Computed values

TiNb5C2As2 in Amm2 / mBEEF (remark: doubtful: it includes the strain energy of another functional's geometry) / E_form -0.73 eV atom⁻¹
MgSn5 in P-62m / PBEsol / E_form -0.05 eV atom⁻¹
Ni2SnTe2 in P63/mmc / rev-vdW-DF2 / E_form -0.29 eV atom⁻¹
Nb4Ir4Ga2BiSb in I-4 / HSE06 / E_form -0.67 eV atom⁻¹
ordered ScZrFeSi1.5Ge0.5 in Cm / r²SCAN+rVV10 / E_form -0.72 eV atom⁻¹
MoCo2 in Cmcm / HSE06 (remark: doubtful: it includes the strain energy of another functional's geometry) / E_form 0.63 eV atom⁻¹
ordered Sr2GaSi0.5Ge0.5N in Pm / PBEsol+D3(BJ) (remark: doubtful: it includes the strain energy of another functional's geometry) / E_form -0.71 eV atom⁻¹
ordered BeHg0.5Zn1.5S3 in C2 / MS1 (remark: doubtful: it includes the strain energy of another functional's geometry) / E_form -0.79 eV atom⁻¹
ZrMn6AlSn5 in P-6m2 / AM05 (remark: doubtful: it includes the strain energy of another functional's geometry) / E_form -0.18 eV atom⁻¹
ordered Mg0.75Zn0.25InAsSe in R3m / SOGGA / E_form -0.52 eV atom⁻¹
ordered Hg0.5Zn0.5S0.75Se0.25 in Cm / WC (remark: doubtful: it includes the strain energy of another functional's geometry) / E_form -0.51 eV atom⁻¹
MoCS in Cmc21 / LDA (remark: doubtful: it includes the strain energy of another functional's geometry) / E_form 0.15 eV atom⁻¹